DFT results

According to HISS, •Ge(Ge)_3 with added OH near the interface between HfO2 and Ge(001) (0.6 Å into the Ge from interface 2, the lower (001) face of Ge against HfO2) (remark: one site in one model; the site was built around H, so may be tight; a lower structure may be missing; the passivant also bonds to other atoms; not checked against measurements) has an Eb (positive if bound) relative to an isolated OH radical at fixed charge -1 of 2.67 eV.